Simulation summary

Formula	Case	Functional	Remark	Activation energy of the defect diffusion coefficient, charge +2, 100–400 °C [eV]	log10 of the frequency factor D_0 for diffusion in cm²/s, charge +2, 100–400 °C
an O vacancy in amorphous InGaZnO4 of low density (5.24 g/cm³)	168-atom sample no. 6	HSE06 + transition-state theory with r²SCAN prefactors	a learned potential made the glass; not checked against measurements; corrected for the glass's own relaxation	1.79	-0.3